Crystal & Symmetry & Case & Method & Remark & Result \\
\hline
Cd$_2$Ag$_4$SiGeS$_4$Se$_4$ & Amm2, orthorhombic & - & HSE06 hybrid DFT & - & Ag$_2$CdSiS$_2$Se$_2$–Ag$_2$CdGeS$_2$Se$_2$ mixing energy (Fmm2 endmembers as reference) 0.738 meV per atom \\
Ca$_3$BSbO$_3$ & P6$_3$/mmc, hexagonal & P-on-O substitution (PO), 1 of 18 replaced & DD-RSH-CAM & - & calculated widest DOS gap near the Fermi level E$_F$ 2.018 eV; net spin magnetization integrated over the cell 1 μ_B; highest spin moment of any atom 0.230 μ_B \\
La6Al2NO & Fm-3m & Si substituting for Al, 1 in 8 & DFT (PBEsol) & - & near-Fermi-level density of states (DOS, window half-width ≈ 0.4 eV) 0.578 states/eV per atom \\
Zn$_2$NbTi$_9$ & P4/mmm, tetragonal & neutral missing Ti atom (VTi) (site 1 of 4), 24 atoms per supercell & DFT (PBEsol) & doubtful: the average over energy may be far from the value at the Fermi level itself, and can even change the other way & near-Fermi-level density of states (DOS, window half-width ≈ 0.4 eV) 1.264 states/eV per atom \\